| formula | space group | case | method | theoretical lowest direct bandgap [eV] |
|---|---|---|---|---|
| Al<sub>2</sub>SeS | P-6m2 | - | PBE+D3(BJ) | 2.334 |
| Zn<sub>2</sub>SSe | P3m1 | +2% (0001) biaxial strain, out-of-plane dimension fixed | DFT (PBE) | 1.307 |
| Al<sub>2</sub>ZnS<sub>4</sub> | Fd-3m | - | PBE+rVV10L | 2.456 |
| Ge<sub>3</sub>Si<sub>3</sub>N<sub>8</sub> | R3 | (10-10) plane strained biaxially by +1.2% | HSE06@PBE | 4.204 |